Calculated properties

crystal  space group  system  functional  longest Li–X distance (X = first-shell neighbor) [Å]  out-of-plane strain normal to (001) [%]
lithium niobium oxide LiNbO3  Pna21  biaxially strained by +2.4% in the (001) plane  PBEsol  2.748  -1.551